Computed values

Al3InGa4P6Sb2 (Pm) was studied in r2SCAN (remark: doubtful: the gap is so narrow that the bands may be inverted), where its directionally averaged hole effective mass (harmonic mean) equals 0.200 m0.
SiBiTe₃ (P-31m, trigonal) was studied in r²SCAN+rVV10, where its directionally averaged hole effective mass (harmonic mean) equals 0.678 m0.
Within PBEsol, CdAl4SbAsP2Se (Pm) is found to have a directionally averaged hole effective mass (harmonic mean) of 0.306 m0 and a ΔE_mix vs. Pm CdAl₄SbAs₃Se and Pm CdAl₄SbP₃Se of -0.221 meV/atom.
ordered Zn₀.₇₅Cd₀.₂₅O₂ (R-3, rhombohedral) was studied in HSE06, where its directionally averaged hole effective mass (harmonic mean) equals 1.153 m0 and its ΔE_mix vs. Pa-3 ZnO₂ and Pa-3 CdO₂ equals 22.10 meV/atom.
In₃GaAl₂As₅P (Cm, monoclinic) was studied in PBEsol, where its directionally averaged hole effective mass (harmonic mean) equals 0.105 m0 and its ΔE_mix vs. Cm In₃GaAl₂As₆ and Cm In₃GaAl₂P₆ equals 0.135 meV/atom.
LiH3S2 (C2/m) was studied in r²SCAN+D3(BJ) (remark: doubtful), where its directionally averaged hole effective mass (harmonic mean) equals 1.369 m0.
A free-standing 2D crystal of ScTl₅S₄ (C2/m, monoclinic) (number of layers: 1) was studied in r²SCAN+rVV10, where its directionally averaged hole effective mass (harmonic mean) equals 0.288 m0.
Within HSE06, Ba₂PoMnO₆ (Fm-3m, cubic) (remark: not the ground state) is found to have a directionally averaged hole effective mass (harmonic mean) of 0.135 m0 and a maximum atom-resolved spin moment of 2.875 μ_B.
Tl₂ReCl₂Br₄ (C2/m, monoclinic) was studied in r2SCAN (remark: not the ground state; doubtful), where its directionally averaged hole effective mass (harmonic mean) equals 1.988 m0.
Within rev-vdW-DF2, HfS2Cl2 (C2/m) (remark: doubtful) is found to have a directionally averaged hole effective mass (harmonic mean) of 2.095 m0.
Within rVV10, CrAlSe₃ (Cmc2₁, orthorhombic) is found to have a directionally averaged hole effective mass (harmonic mean) of 0.591 m0, a Hill shear modulus of 19.51 GPa, a Young's modulus E in the Hill approximation of 50.42 GPa, a maximum atom-resolved spin moment of 2.942 μ_B and a Hill-averaged Poisson ratio of 0.292.
Within MS1, CsCdAs (P4/nmm) is found to have a directionally averaged hole effective mass (harmonic mean) of 0.436 m0.
Within rev-vdW-DF2, Al₃In₂GaSe₆ (Cm, monoclinic) is found to have a directionally averaged hole effective mass (harmonic mean) of 0.281 m0 and a ΔE_mix vs. Cm In₅GaSe₆ and Cm Al₅GaSe₆ of -10.67 meV/atom.
Li₂RaGeTe₂Se₂ (Fmm2, orthorhombic) was studied in LAK, where its directionally averaged hole effective mass (harmonic mean) equals 0.830 m0.
Within r²SCAN+D3(BJ), a free-standing 2D crystal of YPSe₄ (P-1, triclinic) (number of layers: 1) is found to have a directionally averaged hole effective mass (harmonic mean) of 1.085 m0.
ZrSSe (Pmn2₁, orthorhombic) was studied in r²SCAN+D3(BJ)-ATM, where its directionally averaged hole effective mass (harmonic mean) equals 0.341 m0.
Na5HCl4 (R-3m) was studied in PBEsol, where its directionally averaged hole effective mass (harmonic mean) equals 2.572 m0, its Hill shear modulus equals 13.67 GPa, its Young's modulus E in the Hill approximation equals 34.56 GPa, its C11 equals 40.23 GPa and its C12 equals 17.20 GPa.
W3Se5Te (Cm) was studied in GFN1-xTB (tight binding) (remark: doubtful: it relaxed to a cell whose proportions differ from the given one's by over 8%), where its directionally averaged hole effective mass (harmonic mean) equals 0.508 m0 and its ω_max(Γ) of the simulation cell equals 306.2 1/cm.
LaAlTaNbO8 (P2) was studied in SCAN (remark: doubtful), where its directionally averaged hole effective mass (harmonic mean) equals 1.313 m0.
Ca₄PbGeO₈ (Cmmm, orthorhombic) was studied in PBEsol+D3(BJ) (remark: doubtful), where its directionally averaged hole effective mass (harmonic mean) equals 1.411 m0.
CsRhSe2 (R-3m) was studied in PBEsol (remark: doubtful), where its directionally averaged hole effective mass (harmonic mean) equals 0.850 m0.
ordered Mg₀.₄Zn₀.₄Cd₀.₂O (Imm2, orthorhombic) was studied in r2SCAN (remark: doubtful), where its directionally averaged hole effective mass (harmonic mean) equals 0.818 m0.
Within r2SCAN, SrPdO₃ (Cmcm, orthorhombic) is found to have a directionally averaged hole effective mass (harmonic mean) of 2.143 m0, a Hill shear modulus of 76.93 GPa, a Young's modulus E in the Hill approximation of 197.6 GPa, a Hill-averaged Poisson ratio of 0.284, an aggregate compressional wave velocity V_P of 6.254 km s⁻¹ and an aggregate shear-wave velocity V_S of 3.434 km s⁻¹.
Within PBEsol, CaZnSe₂ (Cmmm, orthorhombic) is found to have a directionally averaged hole effective mass (harmonic mean) of 0.946 m0 and an ω_max(Γ) of the simulation cell of 246.8 1/cm.